| crystal | space group | method | B0 [GPa] |
|---|---|---|---|
| Ag3Tl2BiO6 | C2/m | HSE06 | 103 |